Within r²SCAN+rVV10, Al9O12(NO2)F2 (P-1) is found to have a V/N of 9.3 Å³/atom.
Within r²SCAN with the coupling to phonons, the titanium tantalum carbide Ti$_4$Ta$_2$C$_5$ (C2/m) is found to have a r2SCAN Sommerfeld coefficient of 10.59 mJ/(mol K²).
Within HSE, Ba1 La1 Sb1 Se1 (R3m) is found to have a ΔE$_f$ of -1.82 eV/atom.
Within r²SCAN, CaNb$_3$In$_2$ intermetallic (P4/mmm) is found to have a V/N of 21.6 Å³/atom.